formula & method & remark & 0 K thermochemical limit for the reaction [eV] \\
\hline
gas-phase dissociative electron attachment e⁻ + Si(NMe2)3(OiPr) → Si(NMe2)2(OiPr)⁻ + NMe2 & B2GP-PLYP-D3(BJ)//ωB97X-D3(BJ) & not checked against measurements & 3.21 \\